TlSiS3 (P-31m, no. 162), +1.5% (0001) biaxial strain by r2SCAN+D4 → E_strained − E_unstrained 3.951 meV atom⁻¹, avg. in-plane stress (+ = tension) 1.870 GPa
Ce4Mn4SiGe3 (I4mm, no. 107), pressure: 10 GPa by GGA-PBEsol → lowest optical-branch frequency at the BZ center (negative for an imaginary mode) 64.04 cm-1
Lu4S (R-3m) by GGA-PBEsol → lowest optical-branch frequency at the BZ center (negative for an imaginary mode) 43.51 cm-1
Fe2SnPb (Imm2, no. 44) by r²SCAN → mean interatomic distance between lead and its 6 nearest neighbouring atoms 2.789 Å
ZrRhPdAu (Pmmm, no. 47) by BEEF-vdW → enthalpy of formation -0.68 eV per atom
Ag2CdO4 (I41/a, no. 88) by r²SCAN → atomic volume 12.4 Å³/atom
InSnSb (P3m1, no. 156), +1.5% strain along [0001], no Poisson relaxation by WC → calculated energy gap 0.00 eV
Nb2TaTiSi2 (Immm, no. 71) by HSE → density of states within about 0.4 eV of the Fermi energy 0.401 states/eV per atom
Mg5SeTe4 (I-4m2, no. 119), -2% (001) biaxial strain by PBEsol+SOC → E_strained − E_unstrained 2.818 meV atom⁻¹, avg. in-plane stress (+ = tension) -0.726 GPa
Al4N3P (P3m1), at 3 GPa by GGA-PBEsol (remark: without LO-TO splitting) → highest phonon wavenumber at q = 0 (without LO–TO splitting) 759 cm-1
BaSr2CaPd (P4/mmm, no. 123) by AM05 → density of states within about 0.2 eV of the Fermi energy 0.833 states/eV per atom
KTl2TaO4 (Cm, no. 8) by GGA-PBEsol → v_t (polycrystal) 1.053 km/s, Debye temperature from elastic wave velocities 127.7 K
Al2S2Se (Imm2, no. 44) by PBEsol+D3(BJ) → orientationally averaged effective hole mass (harmonic average) 0.795 m_0
Au3B2 (R-3c, no. 167), keeping the Pt3B2 lattice by GGA-PBEsol → mean nearest-neighbor separation 1.977 Å, Au-site bond length averaged over the 4 nearest neighbours 2.278 Å
AuAlS2 (I-42d, no. 122) by LDA → lowest optical-branch frequency at the BZ center (negative for an imaginary mode) -31.08 cm-1
FeSi (Pm-3m), +2% biaxial strain in the (001) plane by r²SCAN → atomic volume 10.4 Å³/atom